| Crystal | System | Theory | Remark | Energy of dissociation at 0 K [eV] |
|---|---|---|---|---|
| reaction ZrFCl3⁺(g) → ZrFCl2(g) + Cl⁺(g) | - | ωB97M-V//ωB97X-D3(BJ) | not checked against measurements | 6.55 |
| gas-phase dissociation Rh(CNMe)⁺ → Rh + CNMe⁺ | CNMe: methyl isocyanide | ωB97M-V//ωB97X-D3(BJ) | not checked against measurements; a ground state's spin is unsure; an atom's spin-orbit lowering may be too small | 7.13 |
| the gas-phase dissociation WOCl4(PMe3)⁺ (in loosely held pieces) → WOCl3(PMe3) + Cl⁺ | - | ωB97M-V//ωB97X-D3(BJ) | not checked against measurements | 6.60 |
| H atom loss from the rearranged gas-phase SiH2I2⁺ ion to give SiHI2⁺ | - | ωB97M-V//ωB97X-D3(BJ) | not checked against measurements | 1.74 |
| gas-phase dissociation Me-amd⁺ (rearranged) → CH3NCNCH3 + CH3⁺ | parent molecule: the neutral radical of the N,N'-dimethylacetamidinato ligand | ωB97M-V//ωB97X-D3(BJ) | not checked against measurements | 2.71 |
| unimolecular decomposition SiF2ClI⁻ → F⁻ + SiFClI in vacuum | - | ωB97M-V//ωB97X-D3(BJ) | not checked against measurements | 4.26 |
| unimolecular decomposition RhF(CO)2⁻ → F⁻ + Rh(CO)2 in vacuum | - | ωB97M-V//ωB97X-D3(BJ) | not checked against measurements | 2.92 |
| gas-phase dissociation HfCpMe2⁺ → HfCpMe⁺ + CH3 | - | ωB97M-V//ωB97X-D3(BJ) | not checked against measurements | 3.26 |